Computed values

formula & space group & functional & remark & result \\
\hline
Na3Zn2SbO6 & C2/m & r2SCAN & - & energy above hull 0.0 meV/atom; cohesive energy 3.93 eV/atom; density 5.21 g/cm³; formation energy with spin-orbit coupling -1.776 eV/atom \\
CaY5Zn6 & Cmmm, no. 65 & r2SCAN & metallic, and in good metals electrons carry most of the heat & bulk over shear modulus 1.67; longitudinal sound speed 4.52 km/s; transverse sound speed 2.61 km/s; mean sound speed 2.89 km/s; Debye temperature 304 K; minimum lattice thermal conductivity 0.67 W/(m K) \\
RbP3O8 & P-3, no. 147 & r2SCAN & - & distance to the next valence band 0.00 eV \\
Mn5V4O12 & C2/c, no. 15 & r2SCAN+U & - & mean Bader basin volume (Mn) 10.4 Å³; mean Bader basin volume (V) 7.9 Å³; mean Bader basin volume (O) 12.5 Å³ \\
PdPtIn2 & P4/mmm, no. 123 & r2SCAN & - & colour CIELAB (L*) 76; colour CIELAB (a*) -1; colour CIELAB (b*) 3; colour CIELAB (C*) 3 \\
BaIr2Si2 & I4/mmm, no. 139 & r2SCAN & - & reflectance (450 nm) 36 %; reflectance (550 nm) 40 %; reflectance (633 nm) 50 %; reflectance (650 nm) 51 % \\
CeCoSi & P4/nmm, no. 129 & r2SCAN & - & states at the Fermi level 0.89 per eV per atom \\
Y8CAs3Te4 & R-3m, no. 166 & r2SCAN+rVV10 & - & calculated band gap with spin-orbit coupling 0.00 eV \\
Hf5TaRh4 & P4/mmm & r2SCAN & - & field gradient Vzz (Ta) 29.6 ×10²¹ V/m²; field gradient's asymmetry (Ta) 0.00; quadrupole coupling size (Ta) 2268 MHz; highest NQR line (Ta) 486 MHz \\
LuPu2O4 & Fd-3m & r2SCAN & - & calculated band gap 0.00 eV \\
Li3MnNbO6 & C2, no. 5 & r2SCAN+U & - & site moments (Mn) 2.61 μB \\
C6H10BF4N3O2 & P21 & r2SCAN+rVV10 & - & mean Bader basin volume (C) 7.8 Å³; mean Bader basin volume (H) 3.8 Å³; mean Bader basin volume (B) 1.0 Å³; mean Bader basin volume (O) 16.0 Å³; mean Bader basin volume (N) 13.0 Å³; mean Bader basin volume (F) 15.1 Å³ \\
Sc9C2Bi3 & P-3m1 & r2SCAN & - & electrons per atom (filled shells, Bi 6p) 3.9; band centre from the Fermi level (filled shells, Bi 6p) -3.78 eV \\
Ba2Ni5Ge4 & C2/m, no. 12 & r2SCAN & - & unscreened plasma energy of free electrons 3.04 eV; least unscreened plasma energy over polarisations 1.92 eV; lowest plasmon 12.40 eV; plasmonic quality −ε1/ε2 at 633 nm 0.09; sunlight absorbed by an opaque piece 48 %; daylight through a 10 nm film 39 % \\
Zr2CuAu & P4mm & r2SCAN & - & reflectance (450 nm) 60 %; reflectance (550 nm) 56 %; reflectance (633 nm) 53 %; reflectance (650 nm) 52 % \\
AgVP2Se6 & P1, no. 1 & r2SCAN+rVV10 shifted to the HSE06 gap & - & refractive index at long wavelengths 2.89; electronic permittivity 8.33; refractive index at 589 nm 3.02; birefringence at long wavelengths 0.494; birefringence at 589 nm 0.912; onset of direct absorption at 1 per μm 1.57 eV \\
MgNb4O10 & P1 & r2SCAN & - & mean Bader charge (Mg) 1.75 e; mean Bader charge (Nb) 2.67 e; mean Bader charge (O) -1.24 e \\
Cs2PuI4Cl2 & C2/m & r2SCAN+U & - & volume 43.2 Å³ per atom \\
Sr6IrAg & P-31c, no. 163 & r2SCAN & - & shear modulus 8.5 GPa; Young's modulus 21.9 GPa; Poisson ratio 0.28; density 3.86 g/cm³; hydrostatic bulk modulus 17.0 GPa; universal anisotropy index 0.32 \\
C16H17ClO4 & P-1, no. 2 & r2SCAN+rVV10 & - & mean Bader basin volume (C) 9.7 Å³; mean Bader basin volume (H) 6.6 Å³; mean Bader basin volume (O) 13.9 Å³; mean Bader basin volume (Cl) 30.3 Å³ \\
V12Cr & R-3m, no. 166 & r2SCAN & - & bulk modulus 158 GPa \\
KTlGa2Cl8 & R-3, no. 148 & r2SCAN+rVV10 & - & electron mass (in the ab plane) 0.81 m_e; electron mass (along c) 2.2 m_e \\
KLaSe2 & P63/mmc, no. 194 & HSE06 & - & calculated band gap 2.96 eV \\
GaCrTiO6 & P42nm, no. 102 & r2SCAN+U & - & energy above hull 110 meV/atom; density 4.96 g/cm³ \\
CsBa(BH4)3 & P21212, no. 18 & r2SCAN & - & hole mass (along c) 1.4 m_e; hole mass (along b) 5.5 m_e; hole mass (along a) 5.7 m_e \\
Ag6MnSe4 & I-42m, no. 121 & r2SCAN & - & states at the Fermi level per eV per atom of its element (Ag 4d) 0.006; states at the Fermi level per eV per atom of its element (Mn 3d) 0.014; states at the Fermi level per eV per atom of its element (Se 4p) 0.029 \\
Sr2Pd3ZnAl4 & P-4m2, no. 115 & r2SCAN & - & states at the Fermi level per eV per atom of its element (Sr 4d) 0.56; states at the Fermi level per eV per atom of its element (Pd 4d) 0.21; states at the Fermi level per eV per atom of its element (Zn 3d) 0.014; states at the Fermi level per eV per atom of its element (Al 3p) 0.65 \\
LiDyZrS4 & Imma, no. 74 & r2SCAN & 4f levels left out & energy above hull 4 meV/atom; density 3.97 g/cm³ \\
CeMgI6 & P-31m, no. 162 & HSE06 & - & calculated band gap 1.57 eV \\
Sc3FeAl3Ge2 & P-62m, no. 189 & r2SCAN & - & bulk modulus 103 GPa \\
Hf4InGeC2 & P-6m2, no. 187 & r2SCAN & - & resistivity times mean free path along worst axis 27.8 ×10⁻¹⁶ Ω m² \\
Mg3Co2Al7 & C2/c & r2SCAN & - & resistivity times mean free path along worst axis 30.7 ×10⁻¹⁶ Ω m² \\